- Si3C2Ge in No. 8, -0.8% biaxial strain in the (001) plane: PET-MAD-S 1.6 (machine-learned potential) volume 12.9 Å3/atom